[r2SCAN+rVV10] Si-doped tetragonal Hf0.5Zr0.5O2 (P42/nmc) with 6.25% of the cation sites substituted, 0 GPa, Hf15Zr15Si2O64 quasirandom supercell, single configuration (remark: the tetragonal cell is distorted, and is tetragonal only on average): crystal density = 8.023 g cm⁻³
[r2SCAN+rVV10] c-HfO2 (110) slab in vacuum (Fm-3m, 8 cation layers), H2O adsorbed on both faces, 3 per 36 Å² on each (remark: not checked against measurements; the film left that phase as it relaxed, and what it became depends on the search; some molecules are loosely bound and turn easily; sensitive to the arrangement of H; the k-mesh can miss a band edge): IP (surface with the higher vacuum level) = 7.25 eV, ionisation potential referenced to the lower of the two faces' vacuum levels = 5.82 eV, electron affinity (EA) at the higher-vacuum-level face = 2.18 eV, E_vac − E_CBM on the side where the vacuum level is lower = 0.75 eV, calculated bandgap energy (counting any surface states) = 5.07 eV
[HSE06-D3(BJ)//r2SCAN+rVV10] (0001)-oriented α-quartz (SiO2) with surface fluorine at an areal density of 9.7 atoms/nm², etch step (*O)2SiF2 + HF(g) + HF(g) → (*O)SiF3 + *OH + HF(g) (HF breaking the Si-O back bond, with a second HF as the proton's relay), cell area 1.44 nm² (remark: not checked against measurements; a better way to the gas may need less): desorption energy E_des of the volatile product = 0.25 eV
[optB86b-vdW] 4-layer stack of H-MoTe2 in AbA BcB AbA BaB stacking, site letters run upward through the stack, cations lowercase and anions uppercase (remark: not checked against measurements): valence band edge Ev relative to the vacuum above the top surface = -4.937 eV, E_CBM w.r.t. the vacuum above the top surface = -4.090 eV
[HSE06 on r2SCAN geometries] amorphous InGaZnO4 (cooled at 270 K/ps), O atom (bonded to 2 Ga and 1 Zn at 1.79 to 2.01 Å), defect-free, quenched sample 2 (remark: such values missed their lab check; a learned potential made the glass; the sign means little, as η is near 1): ¹⁷O quadrupolar coupling constant C_Q = 5.20 MHz
[hybrid DFT (HSE06)] alpha-GaN, Cu at an interstitial site (Cu_i) (remark: a lower state may be missing; this method missed its lab check): highest thermodynamically stable charge state = 1 e, lowest charge state that is stable = 0.00 e
[DFT (r2SCAN)] titanium impurity at the Σ5 (210)[001] symmetric tilt boundary in fcc copper, segregant areal density 1.17 nm^-2 (remark: this method missed its lab check): segregation energy at the most favorable segregation site, referenced to the lowest-energy bulk Cu site (negative means segregation is favorable) = -0.39 eV
[r2SCAN on HSE06 geometries] β-Si3N4 [P63/m], interstitial Fe, charge +1, spin 3/2, about S6 symmetry, nucleus: Si with 4 N at 1.72 to 1.75 Å, 2.8 Å from the atom with the most spin, mean of 6 alike: net spin within the atom's Voronoi cell = -0.006 electrons
[harmonic transition-state theory on rev-vdW-DF2] dissociation step *CCH2CH2CCCH2CHC → *CCH2CH2C + *CCH2CHC on O/Ir(211) with 3.7 O atoms per nm² already on the surface, supercell area of 1.09 nm² (remark: this method missed its lab check on clean surfaces' barriers): log10 of the reverse rate coefficient in s⁻¹ per surface site at 300 °C, for unit coverages of the reacting species = 0.8
[optB88-vdW//rev-vdW-DF2] SiO adsorbed on Al-terminated θ-CuAl2(001) (remark: the same calculation in rev-vdW-DF2 missed its lab check): ΔE_ads (negative for stable adsorption) = -2.63 eV, formation energy relative to H2O(g), SiH4(g) and H2(g) = -1.41 eV
[DFT (r2SCAN)] Pca2₁ Hf0.5Zr0.5O2 with Gd on 12.5% and Ta on 12.5% of the cation sites, stress-free cell, one SQS of composition Hf12Zr12Gd4Ta4O64, uniform +P to -P reversal, polar ↔ spacer layers (remark: not checked against measurements; another path to the same state is lower): polarization switching barrier = 40.8 meV per formula unit
[RPBE//rev-vdW-DF2] CH3CHCH* ⟶ CH3CCH* + H* at the Al-terminated (110) facet of γ-phase TiAl (remark: not checked against measurements): surface reaction energy ΔE, each adsorbate in its own cell = -0.40 eV
[PBEsol on r2SCAN geometries] amorphous Si4O5N2 with one added Ga atom, charge state +3, EF at midgap, averaged over the lowest-energy site of each cell (remark: not checked against measurements; a learned potential made the glass): heat of solution relative to bulk Ga = 5.25 eV, solution energy with a gas-phase Ga atom as reference = 2.18 eV
[HSE06 on r2SCAN+rVV10 geometries] monolayer MoS2 on a polar monolayer of α-In2Se3, √7×√7 on 2×2 cells, rotated by 19°, the polar layer strained to fit, the polar layer's dipole away from MoS2, which lies on its sixfold side (remark: not checked against measurements): calculated bandgap energy = 0.73 eV
[hybrid DFT (HSE06)] interstitial H near the HfO2/Si(001) interface, 0.3 Å into the Si from interface 1, the upper (001) face of Si against HfO2, bonded to 1 O at charge +1, bonded to 2 Hf at charge -1 (remark: one site in one model; one charge is only metastable; its depth differs with its charge; this method missed its lab check): (+1/-1) charge transition level above the Si VBM = 1.43 eV, EC − Et (+1/-1, Si) = -0.30 eV, defect level (+1/-1) above EV of a-HfO2 = 3.60 eV, CTL (+1/-1) depth below the a-HfO2 CBM = 1.95 eV
[rev-vdW-DF2] otherwise H-terminated Si(110), band of the Si-H stretch of SiH3 bonded to Si (one mode per cell) at the reacting site before the step SiH3* → SiH* + H2(g) (at two bonded surface atoms (Si-SiH3 and Si-H)), 1.3 nm² surface cell (remark: not checked against measurements): absolute IR intensity A per cell (E-field perpendicular to the surface) = 0.1 km/mol
[HSE06 on r2SCAN+rVV10 geometries] wurtzite GaN doped with 8.33% In on the cation sites, 0 GPa, one Ga44In4N48 quasirandom supercell, lowest of the unconstrained ferroelectric switching paths found, 48 formula units (remark: not checked against measurements): polarization switching barrier = 109.8 meV per formula unit
[RPBE on r2SCAN geometries] Ta4N5 [I4/m], Al dissolved, chemical-potential range limited by precipitation of the pure elements or by vacancies forming spontaneously, without other compounds as competing phases (remark: not checked against measurements): Q_int (equilibrium, Ta-rich, from the most stable site) = 4.83 eV, Q_int (equilibrium, N-rich, from the most stable site) = 6.59 eV
[a collision-limit estimate on CCSD(T)//PBE0-D3(BJ)] gas-phase reaction Ir(C5Me5)(chd) → Ir(C5Me5) + chd, chd: 1,3-cyclohexadiene (remark: not checked against measurements): upper-bound log10 k(p→∞) at 200 °C, with k in s⁻¹ = -28.9, upper-bound log10 k(p→∞) at 300 °C, with k in s⁻¹ = -20.1, upper-bound log10 k(p→∞) at 400 °C, with k in s⁻¹ = -13.9
[scalar-relativistic r2SCAN] isolated Ni⁰–Cd⁰ atom pair, lowest-energy state found, μ > 0 for Cd(δ+) polarity: dipole moment μ at an interatomic distance of 0.3 Å = 1.10 D, dipole moment μ at an interatomic distance of 0.35 Å = 0.35 D, dipole moment μ at an interatomic distance of 0.4 Å = 1.64 D, dipole moment μ at an interatomic distance of 0.45 Å = 1.96 D, dipole moment μ at an interatomic distance of 0.5 Å = 0.56 D, dipole moment μ at an interatomic distance of 0.6 Å = 1.20 D
[optB88-vdW//rev-vdW-DF2] reaction dmbd* → CH3C(CH)C(CH2)CH3* + H* on Ru(10-15), dmbd: 2,3-dimethylbutadiene (remark: not checked against measurements): surface reaction energy ΔE, each adsorbate in its own cell = 0.36 eV
[DFT (r2SCAN)] missing oxygen atom in amorphous In-Ga oxide with an In-to-Ga atomic ratio of 1:1, mean across sites (remark: a learned potential made the glass; not checked against measurements; the RPA puts such levels lower in energy; some of its traps are shallow in r2SCAN, and may ionise in a larger cell): (2+/0) level's depth below the conduction band minimum = -0.43 eV, EC − ε(+2/0) after any downhill hop in each charge state = -0.49 eV, +2/0 transition level below the conduction band, with both charges kept at one site = -0.16 eV
[DFT (PBEsol)] layered hexagonal phase of AlN with an erbium cation fraction of 50%, constrained to stay flat, 0 GPa, Al24Er24N48 quasirandom supercell, single configuration (remark: not checked against measurements): energy relative to the wurtzite phase = 108.4 meV per formula unit
[r2SCAN+rVV10] 1T-HfS2, Li at an interstitial site (Li_i): Bader charge of the Li atom in charge state +1 = 0.90 e